hybrid DFT (HSE06) run on Sr2GeSe2S2 (Ama2, No. 40) finished: computed smallest direct gap = 3.21 eV, computed band-gap energy (incl. SOC) = 3.13 eV
hybrid DFT (HSE06) run on BaFe2O4 (barium monoferrite) (Cmc21, No. 36) finished: computed smallest direct gap = 4.65 eV
hybrid DFT (HSE06) run on Na2Mo4O13 (P-1, No. 2) finished: computed smallest direct gap = 3.80 eV, computed band-gap energy (incl. SOC) = 3.35 eV
hybrid DFT (HSE06) run on BiMgPtO6 (P42nm) finished: computed smallest direct gap = 1.25 eV
r2SCAN+rVV10 run on C17H17BrO4 (P-1, No. 2) finished: computed smallest direct gap = 3.01 eV
hybrid DFT (HSE06) run on HgGeBr2 (R3m, No. 160) finished: computed smallest direct gap = 2.67 eV, computed band-gap energy (incl. SOC) = 1.99 eV, computed minimum direct band gap with spin-orbit coupling = 2.63 eV
hybrid DFT (HSE06) run on RbHgBrCl2 (Cmcm, No. 63) finished: computed smallest direct gap = 3.07 eV, computed band-gap energy (incl. SOC) = 2.80 eV, computed minimum direct band gap with spin-orbit coupling = 2.95 eV
hybrid DFT (HSE06) run on FrCuS (Cmcm, No. 63) finished: computed smallest direct gap = 2.60 eV, computed band-gap energy (incl. SOC) = 2.57 eV, computed minimum direct band gap with spin-orbit coupling = 2.57 eV
DFT (r2SCAN) run on K2ZnGeF6 (R-3) finished: computed smallest direct gap = 4.57 eV
hybrid DFT (HSE06) run on C26H20Mn2N4O12P2 (P-1, No. 2) finished: computed smallest direct gap = 2.89 eV
hybrid DFT (HSE06) run on CsPbF3 (R3c) finished: computed smallest direct gap = 4.78 eV, computed band-gap energy (incl. SOC) = 3.74 eV, computed minimum direct band gap with spin-orbit coupling = 3.77 eV
hybrid DFT (HSE06) run on C20H24CdCl2N4O10 (P-1, No. 2) finished: computed smallest direct gap = 2.79 eV, computed band-gap energy (incl. SOC) = 2.74 eV
hybrid DFT (HSE06) run on NaFeSe2 (C2/c) finished: computed smallest direct gap = 2.30 eV
hybrid DFT (HSE06) run on Li2AlB5O10 (P21/c, No. 14) finished: computed smallest direct gap = 7.50 eV, computed band-gap energy (incl. SOC) = 7.47 eV
hybrid DFT (HSE06) run on CsNa2YCl6 (R3, No. 146) finished: computed smallest direct gap = 6.61 eV, computed band-gap energy (incl. SOC) = 6.52 eV
hybrid DFT (HSE06) run on RbPuF4 (Pnma, No. 62) finished: computed smallest direct gap = 3.69 eV
hybrid DFT (HSE06) run on Ba3SbO6 (R-3, No. 148) finished: computed smallest direct gap = 0.59 eV
hybrid DFT (HSE06) run on Ba2Ag5BiS6 (C2/m) finished: computed smallest direct gap = 2.23 eV, computed band-gap energy (incl. SOC) = 1.49 eV, computed minimum direct band gap with spin-orbit coupling = 1.64 eV
r2SCAN+U run on TlAg2CuF6 (P-1) finished: computed smallest direct gap = 1.33 eV, computed band-gap energy (incl. SOC) = 1.27 eV
hybrid DFT (HSE06) run on Ba3Pb2(BO3)3Cl (C2221, No. 20) finished: computed smallest direct gap = 4.44 eV, computed band-gap energy (incl. SOC) = 3.92 eV, computed minimum direct band gap with spin-orbit coupling = 3.95 eV
hybrid DFT (HSE06) run on RbK3F4 (Cmmm, No. 65) finished: computed smallest direct gap = 8.04 eV, computed band-gap energy (incl. SOC) = 8.01 eV
hybrid DFT (HSE06) run on Cs2AgNbS4 (Fddd, No. 70) finished: computed smallest direct gap = 2.97 eV, computed band-gap energy (incl. SOC) = 2.79 eV
hybrid DFT (HSE06) run on K3Li2RuF9 (P-3m1, No. 164) finished: computed smallest direct gap = 2.47 eV
hybrid DFT (HSE06) run on Ir2S2BrCl (Pmm2, No. 25) finished: computed smallest direct gap = 1.17 eV, computed band-gap energy (incl. SOC) = 1.26 eV, computed minimum direct band gap with spin-orbit coupling = 1.33 eV